crystal  symmetry  case  functional  result
tetragonal RuNi2Cu(110) slab  P4/mmm, #123  7.3 Å film  PBEsol  surface formation energy 2.67 J m⁻²
monoclinic BiTeO4  Cc, #9  Bi_Te[0] (6-fold site), 24-atom cell, from the pure elements  PBEsol  ΔEf 2.33 eV
cubic Sr3AlO  Pm-3m, #221  -  BLYP  mean atomic volume 29.0 Å^3/atom
orthorhombic Ta5Re6Si  Cmmm, #65  -  PET-MAD-S 1.6 (machine-learned potential)  formation enthalpy -0.41 eV per atom